Task: estimate the DFT (r2SCAN) result for orthorhombic RuTa2Zr (Immm).
Answer: interband ε2 (0.5 eV) 25, interband ε2 (0.75 eV) 19, interband ε2 (1 eV) 28, interband ε2 (1.25 eV) 32, interband ε2 (1.5 eV) 34 and interband ε2 (2 eV) 35